First-principles data

compound; space group; theory; remark; net magnetic moment [μB/atom]
KAg2AsSe4; I-42m; r²SCAN+rVV10; -; 0.0
SmFe4Co; P-6m2; r2SCAN; 4f moments left out; 1.9
CuHgSe2; I-42d; r2SCAN; -; 0.0
InGaS3; Cmc21; optB86b-vdW; -; 0.0
Zn3BeO4; I-42m; r²SCAN+rVV10; -; 0.0
Y2ScN3; P-3m1; HSE06; -; 0.0
fergusonite terbium niobate; -; r2SCAN; 4f moments left out; 0.0
α-tetraphosphorus trisulfide diiodide; -; r²SCAN+rVV10; -; 0.0
AgSbSe3; Pnma; r²SCANh; -; 0.0
ScZr2N2; Immm; r2SCAN; -; 0.0
BaBi2Ta2O9; I4/mmm; r2SCAN; -; 0.0
AcFeN2; P3121; r²SCAN+rVV10; -; 0.0
KLaCr2O8; P21/c; r²SCANh; -; 0.0
BeHfTe; Cmcm; r2SCAN; -; 0.0
calcite-type GaBO3; R-3c; r²SCAN+rVV10; -; 0.0
Ni7TiO16; P-3m1; r²SCAN+U+rVV10; -; 0.0
Cs4TlI5; I4; r²SCAN+rVV10; -; 0.0
BaS4O13; C2/c; r2SCAN; -; 0.0
CaNi6Ge4; P-6m2; r2SCAN; -; 0.0
La3Ni3Si7; Amm2; r2SCAN; -; 0.0
Lu5Pd2Bi; I4/mcm; r²SCAN+rVV10; -; 0.0
Pb2HfTiO6; I4mm; HSE06; -; 0.0
Nb4VNi4P4; I4/m; r2SCAN; -; 0.0
BaTm2Te4; Pnma; r2SCAN; 4f moments left out; 0.0
LaZr2N2; Immm; r2SCAN; -; 0.0
Sr5V3O13; P63/m; r²SCAN+rVV10; -; 0.0
Fe8HfSe15; P1; r2SCAN; -; 0.0
Tb2Pt3Ge5; Cmc21; r²SCAN+rVV10; 4f moments left out; 0.0
Sr7Al12TaO24Se2; P1; r2SCAN; the magnetic order is undecided; 0.0
HfFeAl; Cmcm; r2SCAN; -; 0.0
LiTa2N3; Immm; r2SCAN; -; 0.0
K2CuTaO4; P4/mmm; r2SCAN; -; 0.0